According to rMGGAC, NbPt6Zn [P4/mmm] has a calculated VBM–CBM gap of 0.00 eV.
At the HSE06+D3 level, SO2Cl2 [Fdd2, #43] (under 2 GPa) shows a longest O–neighbour distance in the first coordination sphere of 1.407 Å and a volume change of -14.10 %.
According to r²SCAN+D3(BJ), MoP2 [Cmc2_1, #36] (uniaxial [100] strain of +1.5%) has an atomic volume of 14.6 A^3/atom.
According to AM05, V4Pd3Pt [Fmm2, #42] (in the unit cell of Ti4Pd3Pt) has a near-Fermi-level density of states (DOS, window half-width ≈ 0.2 eV) of 1.362 states/eV per atom, a spin polarization P close to the Fermi level of -18.32 % and a largest atomic spin magnetic moment of 0.509 μB.
According to Stillinger-Weber (force field), ordered Cd0.375Hg0.125Zn0.5Se [R3m, #160] has a shear modulus (VRH average) of 27.98 GPa, a modulus of elasticity (Hill average) of 72.64 GPa, an elastic stiffness c11 of 109.5 GPa, an elastic stiffness c12 of 43.87 GPa, an elastic stiffness c13 of 35.60 GPa and an elastic stiffness c33 of 93.48 GPa.
According to LDA, Nb5Te2 [I4/mmm] (remark: doubtful: it includes the strain energy of another functional's geometry) has an E_f of -0.21 eV per atom.
At the PBEsol level, Nb2MoAl [Fm-3m, #225] (remark: without LO-TO splitting) shows a top zone-centre optical mode of 321 1/cm.
At the PET-MAD-S 1.6 (machine-learned potential) level, Ir6LiAl5 [Cmmm, #65] shows an E_f of -0.95 eV per atom.
According to GW (G0W0@HSE06), Sn2HfF8 [C2/m, #12] has a calculated VBM–CBM gap of 6.87 eV.
According to PET-MAD-S 1.6 (machine-learned potential), Ta3WC4 [Pm-3m] (remark: without LO-TO splitting) has a top zone-centre optical mode of 556 1/cm.
At the HSE06 level, NbRuMo6 [P4/mmm, #123] shows a calculated VBM–CBM gap of 0.00 eV.
At the HSE06 level, UMn4Al8 [I4/mmm, #139] shows a calculated VBM–CBM gap of 0.00 eV.
At the HSE06+D3(BJ) level, ZrPtSe3Te [Cm, #8] (under 1 GPa) shows a near-Fermi-level density of states (DOS, window half-width ≈ 0.2 eV) of 0.089 states/eV per atom.
According to PET-OMat-S (machine-learned potential), Ga6BP6Sb [R3m] has a shear modulus (VRH average) of 40.56 GPa, a modulus of elasticity (Hill average) of 102.6 GPa, an elastic stiffness c11 of 123.3 GPa, an elastic stiffness c12 of 43.19 GPa, an elastic stiffness c13 of 42.31 GPa and an elastic stiffness c33 of 155.7 GPa.
According to r2SCAN, SrLaGa8 [C2/m, #12] (+1% (001) biaxial strain) has a length of lattice vector a of 11.39 Å, a unit cell dimension b of 4.509 Å, a c lattice constant of 8.837 Å, a crystallographic density D_x of 6.245 g cm⁻³, a nearest-neighbor distance averaged over all atoms of 2.718 Å and a distance from gallium to the closest atom in its first coordination shell of 2.506 Å.
According to PET-OMat-S (machine-learned potential), In3Al3Sb4As2 [P3m1] has an E_f of -0.17 eV per atom.